Task: estimate the PBEsol on HSE06 geometries result for a S–H defect pair (S(Si)–H(i)) in c-Si (charge 0, spin 1/2, about C3v symmetry, nucleus: Si with 4 Si at 2.35 to 2.36 Å, 3.86 Å from the atom with the most spin, mean of 3 alike) (remark: the cell is far too small for this state; the isotropic part lacks core polarization).
Answer: isotropic ²⁹Si hyperfine parameter A_iso -21.3 MHz and anisotropic part b of the silicon-29 hyperfine interaction (where A∥ = a + 2b) -0.50 MHz

Q: What does HSE06 hybrid DFT give for a Be–Mg defect pair (Be(Si)–Mg(Si)) in 4H-SiC in P63mc (4H polytype, charge 0, spin 1, on the hexagonal site of Si and the hexagonal site of Si, about C1 symmetry, nucleus: Si with 4 C at 1.84 to 1.90 Å, 1.87 Å from the atom with the most spin) (remark: may be spin-contaminated; the isotropic part lacks core polarization)?
A: The isotropic ²⁹Si hyperfine parameter A_iso is 17.1 MHz and the anisotropic part b of the silicon-29 hyperfine interaction (where A∥ = a + 2b) is -1.43 MHz.

Q: What does HSE06 hybrid DFT give for a Mg–Ti defect pair (Mg(Si)–Ti(Si)) in β-Si3N4 (charge -1, spin 1/2, about C1 symmetry, nucleus: Si with 4 N at 1.72 to 1.74 Å, 1.74 Å from the atom with the most spin, the higher in isotropic coupling's size of 2 such) (remark: the isotropic part lacks core polarization)?
A: The isotropic ²⁹Si hyperfine parameter A_iso is 28.9 MHz and the anisotropic part b of the silicon-29 hyperfine interaction (where A∥ = a + 2b) is 0.25 MHz.